Compound & Symmetry & System & Theory & Result \\
\hline
2H-AlN & - & Sr$_{\mathrm{Al}}$ center, charge 0, spin 1/2, about Cs symmetry, nucleus: Al with 4 N at 1.87 to 1.90 Å, 3.19 Å from the atom with the most spin & DD-PBE0 on HSE06 geometries & quadrupole coupling eQVzz/h of ²⁷Al 2.17 MHz; net spin on the atom (in its Voronoi cell) -0.001 electrons \\
α-Al2O3 & R-3c & N on O's site next to Zr on Al's site, charge -1, spin 1/2, about C1 symmetry, nucleus: Al with 6 O at 1.84 to 2.00 Å, 3.47 Å from the atom with the most spin & DFT-HSE06 & quadrupole coupling eQVzz/h of ²⁷Al -6.85 MHz; field-gradient asymmetry η 0.28; net spin on the atom (in its Voronoi cell) 0.005 electrons; net s spin on the atom (in its PAW sphere) 0.003 electrons; net p spin on the atom (in its PAW sphere) 0.002 electrons; net d spin on the atom (in its PAW sphere) 0.001 electrons \\